Calculated properties

[PBE0-D3(BJ)/SMD//B3LYP-D4] Ga–N bond cleavage in Ga(OH)2(H2O)-NHGa(OH)2(H2O) (a cluster model of GaN) by H3PO4 in aqueous solution, 3 additional explicit waters, etchant concentration 1 mol/L, via initial coordination of the entering group to the metal (remark: this method missed its lab check; the metal has fewer neighbors than in many solids, so may react far more easily than its film; the metal may hold too few waters; ωB97M-V's barriers on metals are below measured ones; forms with a further bridge, which can be much lower, were left out): free energy of activation ΔG_act (25 °C, max. rise from reactants or any prior minimum) = 65.9 kJ mol⁻¹, per-bond log10 TST rate (rate in s⁻¹) for 1 M etchant at T = 25 °C = 1.3
[r²SCAN-D4/SMD//B3LYP-D4] Ga–P bond cleavage in Ga(OH)2(H2O)-PH2 (a cluster model of GaP) by OH⁻ in aqueous solution, hydrolysis in 1 M etchant with 2 extra explicit solvent waters (remark: this method missed its lab check; the metal has fewer neighbors than in many solids, so may react far more easily than its film; the metal may hold too few waters; ωB97M-V's barriers on metals are below measured ones): free energy of activation ΔG_act (25 °C, max. rise from reactants or any prior minimum) = 93.1 kJ mol⁻¹, per-bond log10 TST rate (rate in s⁻¹) for 1 M etchant at T = 25 °C = -3.5
[ωB97M-V/C-PCM//B3LYP-D4] the aqueous cleavage of the Nb-O bond of NbO(OH)2-ONbO(OH)2 (a cluster model of Nb2O5) by acid hydrolysis with H3O⁺, 3 further explicit waters, etchant at 1 mol/L, hydrolysis (remark: this method missed its lab check; rough, as its top isn't a saddle; the metal has fewer neighbors than in many solids, so may react far more easily than its film; the metal may hold too few waters; ωB97M-V's barriers on metals are below measured ones; forms with a further bridge, which can be much lower, were left out): free energy of activation ΔG_act (25 °C, max. rise from reactants or any prior minimum) = 73.6 kJ mol⁻¹, per-bond log10 TST rate (rate in s⁻¹) for 1 M etchant at T = 25 °C = -0.1
[ωB97M-V/C-PCM//B3LYP-D4] Si–N bond-breaking reaction between HF and Si(NHSiH3)3-NH2 (silicon nitride in the cluster approximation) under aqueous conditions, 3 additional explicit water molecules, 1 M etchant, associative mechanism (remark: this method missed its lab check; ωB97M-V's Si-N barriers are far below those from measured etch rates): free energy of activation ΔG_act (25 °C, max. rise from reactants or any prior minimum) = 24.3 kJ mol⁻¹, per-bond log10 TST rate (rate in s⁻¹) for 1 M etchant at T = 25 °C = 8.5